{"compound": "rhombohedral ordered Sn0.2Ge0.8S0.4Se0.6", "space_group": "R3m, rhombohedral", "system": "(11-20) surface, 3.9 Å film", "method": "HSE", "E_vac − E_VBM [eV]": 5.33}
{"compound": "tetragonal In8Se", "space_group": "I4/mmm, tetragonal", "system": "(100) surface, 11.3 Å film", "method": "HSE", "remark": "doubtful: it includes the strain energy of another functional's geometry", "γ_surf [J m⁻²]": 0.33}
{"compound": "orthorhombic Ca5Bi3O", "space_group": "Fmmm, orthorhombic", "system": "arsenic atom occupying a bismuth lattice site (9-fold site), 1 in 12", "method": "r²SCAN", "substitution energy [eV]": -0.67}
{"compound": "CaFePN", "space_group": "P4/nmm", "system": "Zr substituting for Ca, 1 in 8", "method": "PET-OMat-S (machine-learned potential)", "substitution energy [eV]": -0.21}
{"compound": "tetragonal Ba3ZnN2O", "space_group": "P4/mmm, tetragonal", "system": "phosphorus atom occupying a nitrogen lattice site, 1 in 8", "method": "GW (G₀W₀@r2SCAN)", "calculated largest spacing between adjacent energy levels near the Fermi level [eV]": 1.086, "calculated HOMO-LUMO gap [eV]": 1.086}
{"compound": "triclinic ordered Sr1.25Ca0.75Ni", "space_group": "P1, triclinic", "method": "vdW-DF-cx", "DOS within ~0.4 eV of EF [states/eV per atom]": 0.862}
{"compound": "tetragonal Pd12Au3Bi", "space_group": "P4/mmm, tetragonal", "system": "silver atom occupying a palladium lattice site (site 3 of 5), 1 in 24", "method": "r²SCAN", "substitution energy [eV]": -0.14}
{"compound": "orthorhombic Hf3GaN", "space_group": "Cmcm, orthorhombic", "system": "(110) surface, 6.4 Å film", "method": "HSE", "DOS within ~0.2 eV of EF [states/eV per atom]": 0.538}
{"compound": "monoclinic LiBeN", "space_group": "P21/c, monoclinic", "system": "(001) surface, 7.1 Å film", "method": "r²SCAN", "E_vac − E_VBM [eV]": 4.95}
{"compound": "ScPdGa", "space_group": "P-6m2", "system": "(11-20) surface, 8.7 Å film", "method": "HSEsol", "DOS within ~0.2 eV of EF [states/eV per atom]": 0.482}
{"compound": "tetragonal Hf5Ru4Co", "space_group": "P4/mmm, tetragonal", "system": "(101) surface, 9.4 Å film", "method": "HSE", "calculated energy band gap [eV]": 0.00}
{"compound": "chalcopyrite CuGaS2", "space_group": "I-42d, tetragonal", "system": "tantalum atom occupying a gallium lattice site, 1 in 8", "method": "GGA-PBEsol", "calculated largest spacing between adjacent energy levels near the Fermi level [eV]": 0.700, "experimental value": "undoped CuGaS2 (chalcopyrite, I-42d): band gap 2.53 eV (298 K, direct)"}
{"compound": "orthorhombic BaPdZn2", "space_group": "Cmcm, orthorhombic", "method": "r²SCAN", "DOS within ~0.2 eV of EF [states/eV per atom]": 0.455}
{"compound": "AgBi2O3F", "space_group": "P21/m", "system": "(010) surface, 5.3 Å film", "method": "r²SCAN", "conduction band minimum below the vacuum level [eV]": 3.09}
{"compound": "trigonal InSiTe3", "space_group": "P-31m, trigonal", "system": "bismuth atom occupying a silicon lattice site, 8.33% Bi", "method": "HSE06+D3(BJ)", "remark": "doubtful", "net spin magnetization integrated over the cell [Bohr magnetons]": 0.500, "largest local spin magnetic moment μ_spin [Bohr magnetons]": 0.089}
{"compound": "hexagonal ordered Hf2CSi0.5Ge0.5", "space_group": "P-6m2, hexagonal", "system": "neutral hafnium vacancy (site 2 of 2), 32-atom cell", "method": "r2SCAN+rVV10", "DOS within ~0.4 eV of EF [states/eV per atom]": 0.287}